Computed values

Hf2SnSSe5 (P3m1) | r2SCAN+D3(BJ) | average electron effective mass 0.44 m_0
InLuO8V2 (I-4, tetragonal) | BEEF-vdW (remark: doubtful) | average electron effective mass 1.49 m_0
Cs2F6PRb (Fm-3m, cubic) | SOGGA (remark: doubtful) | average electron effective mass 1.10 m_0
As2ClFO6Ti (P3, trigonal) | r2SCAN+D3(BJ) (remark: doubtful) | average electron effective mass 2.32 m_0
Cl2HgO2PbSn (Cm, monoclinic) | DFT (LDA) | average electron effective mass 0.56 m_0
InSiCN (P3m1) | TM | average electron effective mass 0.22 m_0
As2MgSi (Pna2_1, orthorhombic) | r2SCAN+D3(BJ) | average electron effective mass 0.39 m_0
C2LiLuO6 (R-3, rhombohedral) | r2SCAN+D4 | average electron effective mass 1.04 m_0
ordered PbS0.25Se0.5Te0.25 (Pmm2, orthorhombic) | TASK (remark: doubtful) | average electron effective mass 0.33 m_0
Li2RbSb (Fm-3m, cubic) | DFT-r2SCAN | average electron effective mass 0.44 m_0
TaNb2S6H3 (Cm) | SCAN+rVV10 (remark: doubtful) | average electron effective mass 0.95 m_0
CsYSeTe (R3m) | MS-B86bl | average electron effective mass 0.52 m_0
ordered LiScS0.5Te1.5 (C2, monoclinic) | DFT-PBEsol | average electron effective mass 1.10 m_0
K2SrCd2S4 (C2/m) | SG4 | average electron effective mass 0.28 m_0
CuGaInLiTe4 (I-4, tetragonal) | DFT-r2SCAN | average electron effective mass 0.14 m_0
ordered BeS0.8Te0.2 (I-4m2, tetragonal) | DFT-HSE06 | average electron effective mass 0.39 m_0
Rb2Na2HgAs2 (R-3m) | DFT-PBEsol | average electron effective mass 0.23 m_0
AlAuTi (F-43m, cubic) | DFT-r2SCAN | average electron effective mass 0.73 m_0
ordered Mg0.5Hg0.5O (R-3m, rhombohedral) | PBEsol+D3(BJ) | average electron effective mass 0.40 m_0
Al2AsInP2 (Imm2, orthorhombic) | SCAN+rVV10 | average electron effective mass 0.33 m_0
CdMg2P2 (P3m1, trigonal) | DFT-PBEsol | average electron effective mass 0.24 m_0
LaYCu2O2Te2 (P4mm) | DFT-r2SCAN | average electron effective mass 1.53 m_0
K2GaH5 (P4/mmm) | DFT-PBEsol | average electron effective mass 0.40 m_0
ordered AlP0.75As0.25 (P-4m2, tetragonal) | DFT-PBEsol | average electron effective mass 0.30 m_0